substitutional Ti on the Co site at the coincidence-site interface of Si-terminated CoSi2(111) and Si-terminated 3C-SiC(111) (1.10 nm² of interface per solute atom, surface cell ratio 9:13, relative rotation 13.9°, residual SiC strain 1.5% / 1.5%) was studied in DFT-r2SCAN (remark: not checked against measurements; an idealized interface, with no sites tried inside the SiC; may depend strongly on the coverage; the solute relaxes over 1 Å off that site), where its segregation energy from its most stable form, off the lattice sites beside an empty Co site, in bulk CoSi2 (negative if bound) (most stable site) equals -0.55 eV.
the reaction SiH3CH3* → SiH2CH3* + H* on Si-terminated MnP-type RhSi(011) (axes b < a < c) precovered with 8.8 CH3 per nm² (cell cross-section 1.58 nm^2) was studied in r2SCAN+rVV10//rev-vdW-DF2 (remark: the same calculation in rev-vdW-DF2 missed its lab check on clean surfaces' barriers; the layer has a lower arrangement that the search missed; the barrier may be too high, as the path starts above the reactants' lowest state; counts from the reactant's rearranged layer; the top may be too high, as its layer is in a higher form than the reactant's; the search may have missed a lower arrangement of the layer), where its energy of the transition state relative to the gas-phase reactant equals 0.97 eV.
An O atom (bonded to 3 In and 1 Zn; 3.05 Å from the defect) at an O vacancy (charge 0; the missing O was bonded to 2 In and 2 Zn; nearest metals Zn at 1.7 Å, In at 1.8 Å, In at 2.1 Å, Zn at 2.3 Å and Zn at 3.0 Å) in amorphous In-Zn oxide (In:Zn = 1:1) was studied in LAK on r2SCAN geometries (remark: such values missed their lab check; a learned potential made the glass), where its quadrupole coupling C_Q of ¹⁷O equals -3.13 MHz.
A C atom (bonded to 3 H and C; one of 2 alike) of intact adsorbed acetylacetone (enol) on clean Pd(111) (adsorbate coverage of 0.95 per nm²) was studied in PBEsol ΔSCF on r2SCAN+rVV10 geometries (remark: its lab check passed, but had no case like this), where its core-level C 1s binding energy (from the Fermi level, calibrated to one measured line) equals 284.22 eV.
Within DFT-r2SCAN, the P63mc phase of GaN incorporating 1.2×10²¹ Ti atoms per cm³ in place of 2.78% of its Ga atoms (neutral dopant superlattice, lattice fixed at the undoped r2SCAN value, C_s site, without SOC) (remark: not checked against measurements; another form is close in energy, and other methods may prefer it; dopant states pin the Fermi level, so the carrier count is an estimate) is found to have a Fermi level above the conduction band edge of 0.512 eV.
Within ωB97M-V//ωB97X-D3(BJ), WH3Br2 + H2 → WH4Br + HBr (gas-phase protonolysis) (remark: this method missed its lab check on transition metals' reaction enthalpies; strong spin-orbit coupling is left out) is found to have a reaction enthalpy at 298 K of 142.0 kJ/mol, a Gibbs energy of reaction at 100 °C and 1 bar of 130.6 kJ/mol, a Gibbs energy of reaction at 200 °C and 1 bar of 127.4 kJ/mol, a Gibbs energy of reaction at 300 °C and 1 bar of 124.4 kJ/mol and a Gibbs energy of reaction at 400 °C and 1 bar of 121.4 kJ/mol.
Within r2SCAN+rVV10, the β-Si3N4(10-10) surface with NH2 and NH densities of 4.5 and 4.5 per nm², after 3.0 HF per nm² were adsorbed (1.32 nm^2 surface supercell) (remark: from a provisional projection) is found to have a mean ICOHP of the intact back bonds to N before the modification (surface Si bonded to 1 F of the added atoms) of -8.15 eV and a mean ICOHP of the intact back bonds to N after the modification (surface Si bonded to 1 F of the added atoms) of -8.56 eV.
the bond-breaking step MoO2Br2* → MoOBr2* + oxygen adatom on molybdenum (110) with a preadsorbed C2H5 density of 3.6 nm⁻² (cell cross-section 1.12 nm^2) was studied in harmonic transition-state theory on rev-vdW-DF2 (remark: this method missed its lab check on clean surfaces' barriers; the layer rearranges into a higher form than its reference, and a lower one may exist; may be too fast, as any rise to the separated fragments isn't counted), where its log10 of the forward rate constant in s⁻¹ (200 °C) equals 11.3, its log10 of the forward rate constant in s⁻¹ (300 °C) equals 11.5, its log10 of the forward rate constant in s⁻¹ (400 °C) equals 11.7 and its log10 of the reaction probability per collision from the gas (300 °C, if the layer doesn't block it) equals 0.0.
Decohesion at a (111) layer of germanium atoms substituting for aluminum in cubic Al (aluminum) in Fm-3m (3.63 Ge atoms/nm² (1 per 4 primitive in-plane cells), charge-neutral supercell, cleavage plane between atomic layers 2.30 Å apart, Ge in the crystal prior to cleavage) was studied in DFT-r2SCAN (remark: estimated from the stress that remains), where its expansion normal to the sheet equals 0.07 Å.
Within LAK ΔSCF on r2SCAN geometries, a Zn atom (neighbours O at 1.92, 2.00, 2.05 and 2.07 Å; nearest metal Ga at 2.95 Å; 2.9 Å from the defect) at interstitial H (charge +1; as a hydroxyl; nearest metals Zn at 2.5 Å, Ga at 2.6 Å, In at 2.6 Å, Ga at 2.8 Å and Ga at 2.8 Å) in a-In–Ga–Zn–O with cation ratio In:Ga:Zn = 1:4:1 (remark: not checked against measurements; a learned potential made the glass; includes a lasting rearrangement of the glass; without the cell's charged background, about 0.2 eV higher per unit of positive charge) is found to have a core-level Zn 2p binding-energy shift (relative to its element's mean in the defect-free film) of 0.60 eV.
Within DFT-PBEsol, Pd_6 on clean RuAl(110) (most stable three-dimensional or standing geometry) is found to have a shortest Pd-Pd distance within the cluster of 2.64 Å, a shortest distance to a surface Al atom of 2.40 Å, a net Bader charge on the cluster of -2.34 e, a net Hirshfeld spin moment on the cluster of 0.0 μB and an adhesion energy against the free cluster frozen in this shape (positive if bound) of 14.18 eV.
Within HSE06 ΔSCF on r2SCAN+rVV10 geometries, a C atom (bonded to 2 C and N) of intact adsorbed aniline on adsorbate-free (100) surface of Si0.5Ge0.5 with p(2×2)-ordered tilted dimers (adsorbate coverage of 0.82 per nm²) (remark: not checked against measurements; one random arrangement of the alloy; less sure, as electrons probably drifted into a level that the hole pulls down) is found to have a core-level C 1s binding-energy shift (relative to C bonded to N and 2 C in gaseous aniline) of -0.02 eV.
A substitutional Er impurity at the Sr site (Er_Sr) in cubic strontium titanate in Pm-3m was studied in DD-RSH-CAM + a hydrogenic model with r2SCAN's band mass (remark: this method missed its lab check; 4f levels left out), where its transition level above valence band (+1/0) equals 4.27 eV and its transition level below conduction band (+1/0) equals 0.00 eV.
An O atom (bonded to 3 In and 1 Ga; 3.33 Å from the defect) at an O vacancy holding two H (charge 0; as two H on metals; the missing O was bonded to 1 In and 2 Ga; nearest metals Ga at 2.0 Å, Ga at 2.1 Å, In at 2.4 Å, In at 2.9 Å and Ga at 3.6 Å) in amorphous ternary oxide containing indium and gallium in a mole ratio of 2 to 1 was studied in DFT-r2SCAN (remark: such values missed their lab check; a learned potential made the glass; the sign means little, as η is near 1), where its quadrupole coupling C_Q of ¹⁷O equals 2.86 MHz and its field-gradient asymmetry η equals 0.98.
Within r2SCAN+rVV10, the band of the Si-O stretch of O bonded to Hf and Si (mixed with the Hf-O stretch of O bonded to Hf and Si; the higher in wavenumber of 2 such; one mode per cell) at the reacting site after the step Hf-O-H* + SiMe3(NMe2) → Hf-O-SiMe3* + HNMe2 (earlier: HfCl4 binds at O-H and loses Cl as HCl, then H2O replaces the grafted group's Cl with OH, releasing HCl (three times)) on α-cristobalite SiO2(101) with 4.9 single silanols per nm² (1.6 nm² cell) (remark: such values missed their lab check in r2SCAN+rVV10; the product may have lower forms) is found to have a harmonic wavenumber of 1064 cm-1 and a harmonic wavenumber with D in place of H of 1062 cm-1.
A substitutional Tc impurity at the Ti site (Tc_Ti) in rutile titanium dioxide (charge +2, spin 1/2, about C2 symmetry, nucleus: O with 3 Ti at 1.90 to 2.04 Å, 3.57 Å from the atom with the most spin, mean of 2 alike) was studied in r2SCAN on HSE06 geometries (remark: the sign means little, as η is near 1), where its quadrupole coupling eQVzz/h of ¹⁷O equals -1.36 MHz.
Within G0W0@r2SCAN + r2SCAN+rVV10 relaxation energies, a W interstitial defect (W_i) in galena (lead sulfide) (remark: a lower state may be missing; spin-orbit coupling matters here, and is left out; less sure for a partly filled d or f shell; a charge may not be stable; an unsure finite-size correction; not converged with the cell's size; not checked against measurements) is found to have a transition level above valence band (+6/+5) of 0.23 eV.
Within PW6B95-D3(BJ)//ωB97X-D3(BJ), the gas-phase abstraction Ru(MeCp)2 + CH3 → Ru(cyclo[C(CH2)CHCHCHCH])(MeCp) + CH4 (remark: the same calculation in ωB97M-V missed its lab check on transition metals' reaction enthalpies) is found to have a reaction enthalpy at 298 K of -57.4 kJ/mol.
the first transition state in the aqueous cleavage of the Si-H bond of SiH(CH3)2-H (a cluster model of hydrogen-rich SiC or SiCO) by OH⁻ (3 further explicit waters, etchant at 1 mol/L, associative path; at this point: Si-O forms) was studied in ωB97M-V/SMD//B3LYP-D4, where its Si-H Wiberg bond order (bond to the leaving group) equals 0.91, its intrinsic atomic orbital charge on the central Si equals 1.04 e, its intrinsic atomic orbital charge on the leaving H equals -0.20 e and its Si-O Wiberg bond order (forming bond) equals 0.21.
Within r2SCAN with HSE06 band edges + a polaron self-interaction correction, Zr on Al's site in Al8SbAs7 in F-43m (an ordered alloy, on the 16e site with 4 As neighbours at a mean 2.48 Å, in the growth that favours it most, with chemical potentials relative to the elements of -1.6 eV for Zr and -0.17 eV for Al) (remark: not checked against measurements) is found to have a formation energy with Fermi level at valence band top (charge 0) of 2.25 eV.
Within DFT-r2SCAN, F-43m BAs containing 5.7×10²⁰ cm⁻³ of Mg_B defects (1.56% of B sites) (periodic neutral impurities, r2SCAN lattice of the undoped host) (remark: not checked against measurements) is found to have a mean linear lattice strain if the cell were freed of 0.380 %, a linear lattice strain per dopant density of 6.66 Å³ and a computed change in the band gap from the dopants' lattice strain alone of 0.012 eV.
Within DFT-PBEsol, atomic site-swapping disorder in cubic CoAl (cobalt aluminide) in Pm-3m (chemical long-range order 0.51 (1 ordered, 0 random), spin-polarized from a ferromagnetic start) (remark: a cell changed shape, which a film might not allow) is found to have a density of states at the Fermi level of 0.77 states/(eV atom) and an energy above the perfect crystal of 0.315 eV/atom.
Within r2SCAN + one-dimensional multiphonon theory with HSE06 coupling, a substitutional Hg impurity at the Mg site (Hg_Mg) in cubic MgO (magnesium oxide) in Fm-3m (total magnetization (μB): 0 for q = 0, 1 for q = -1) (remark: near or past the s-wave limit, so it only shows fast capture; such values missed their lab check badly, and real capture can be far faster) is found to have a direct multiphonon capture cross-section at 300 K (electron capture at charge 0) of 1.8e-13 cm².
a vacuum-separated HfO2 (101) slab containing 6 cation planes and constructed from the tetragonal structure (space group P42/nmc) (indexed with a = 3.6 Å, b = 3.6 Å, c = 5.2 Å, clean slab, 2 Hf replaced by Gd in the middle layers, with 1 O vacancy, per 45 Å² cell) was studied in r2SCAN+rVV10 (remark: not checked against measurements; the doped film is only metastable), where its mean change on doping in the bond vectors of cation layer 1 (counted from the surface, mean of both faces) equals 0.19 Å, its mean change on doping in the bond vectors of cation layer 2 (counted from the surface, mean of both faces) equals 0.29 Å and its mean change on doping in the bond vectors of cation layer 3 (counted from the surface, mean of both faces) equals 0.24 Å.
A free-standing 1.27 nm diameter [001] nanowire of TiAl in P4/mmm (indices of the four-atom cell, 32 atoms per repeat, as Al16Ti16) was studied in PBEsol on rescaled r2SCAN geometries (remark: not checked against measurements), where its excess energy over the bulk crystal (0 K) equals 0.667 eV/atom and its excess energy per nominal surface area (0 K) equals 2.14 J/m².
the reaction (CH3)2NNH2* → CH3N(CH2)NH2* + H* on Ru(0001) precovered with 1.9 (MeCp) per nm² (1.59 nm² cell) was studied in optB88-vdW//rev-vdW-DF2 (remark: the same calculation in rev-vdW-DF2 missed its lab check on clean surfaces' barriers; any barrier to entering the layer is left out), where its energy of the transition state relative to the gas-phase reactant equals -0.62 eV.
A substitutional Mn impurity at the Zr site (Mn_Zr) in monoclinic zirconia in P2_1/c (0 charge state, S = 3/2, symmetry close to C1) was studied in PBEsol on HSE06 geometries, where its net spin on all the Mn atoms equals 2.79 electrons, its net spin on all the O atoms equals 0.16 electrons and its net spin on all the Zr atoms equals 0.04 electrons.
gaseous IrCp(vtms)(CO) (name: carbonyl(cyclopentadienyl)(vinyltrimethylsilane)iridium) was studied in ωB97M-V//ωB97X-D3(BJ) (remark: not checked against measurements; the ion is at best metastable), where its anion vertical detachment energy equals 1.53 eV.
Within DD-PBE0 on HSE06 geometries, a S–Nb defect pair (S_O–Nb_Hf) in m-hafnium oxide (charge 0, spin 1/2, on the O site with 3 Hf at a mean 2.08 Å, about C1 symmetry, nucleus: Hf with 7 O at 2.04 to 2.23 Å, 3.49 Å from the atom with the most spin) (remark: hardly checked against measurements for such a metal; the isotropic part lacks core polarization) is found to have an isotropic ¹⁷⁷Hf hyperfine coupling a of 12.3 MHz and an axial ¹⁷⁷Hf hyperfine coupling b (A∥ = a + 2b) of 0.44 MHz.
Within PBEsol on HSE06 geometries, a substitutional W impurity at the Hf site (W_Hf) in HfZrO4 (HZO) in Pc (polar orthorhombic phase, Hf and Zr in alternate (001) planes, charge -1, spin 3/2, about C1 symmetry, nucleus: O with 2 Zr at 2.11 to 2.24 Å, 1 W at 2.21 Å and 1 Hf at 2.24 Å, 2.21 Å from the atom with the most spin) is found to have an isotropic ¹⁷O hyperfine coupling a of -2.94 MHz, an axial ¹⁷O hyperfine coupling b (A∥ = a + 2b) of 1.43 MHz, a quadrupole coupling eQVzz/h of ¹⁷O of -1.83 MHz and a net spin on the atom (in its Voronoi cell) of 0.078 electrons.
Within DD-PBE0 on HSE06 geometries, Y on La's site next to a vacancy of O in hexagonal La2O3 in P-3m1 (charge -1, spin 1/2, on the O site with 6 La at a mean 2.73 Å, about C1 symmetry, nucleus: La with 7 O at 2.36 to 2.84 Å, with the most spin) (remark: this charge is never the stable one; the defect's images may have set the spin's place; the isotropic part lacks core polarization) is found to have an isotropic ¹³⁹La hyperfine coupling a of -8.64 MHz and an axial ¹³⁹La hyperfine coupling b (A∥ = a + 2b) of 4.86 MHz.
The reaction W(CO)5* → W(CO)4* + CO* (further dissociation; following W(CO)6 → W(CO)5* + CO*; the grafted W is bonded to four Pt of the surface) on clean Pt(111) (periodic surface cell, 1.07 nm²) was studied in rev-vdW-DF2//r2SCAN+rVV10 (remark: not checked against measurements; its electronic state is in doubt), where its activation barrier equals 0.21 eV and its reverse barrier equals 0.11 eV.